First-principles data

Compound & Method & Work of separation [J/m²] & Shortest distance across [Å] & Contact potential [eV] \\
\hline
WC (10-10) [P-6m2] covered by Al (111) [Fm-3m] & r2SCAN+rVV10 & 3.77 & 2.00 & -1.36 \\